First-principles data

Calculations on K₃Nb₂O₈Tm in P3̄m1, No. 164 with HSE06 hybrid DFT (remark: 4f levels left out) yield a theoretical electronic band gap of 6.0 eV. With HSE06 hybrid DFT, we obtain for ClMnSbSe₂ in C2/m, No. 12 a theoretical electronic band gap of 2.0 eV.